Computed values

According to rev-vdW-DF2, carbon interstitial in the subsurface region of Al3Ta(110) (Al-terminated) (energetically most favourable site 2.15–5 Å into the slab, at 1.4 C atoms per square nanometre) has a z(C) − z(top atoms of clean surface) of -5.28 Å, a shortest d(C–Al) of 2.00 Å, a shortest d(C–Ta) of 2.05 Å and an atoms-in-molecules (AIM) charge of carbon of -2.76 e.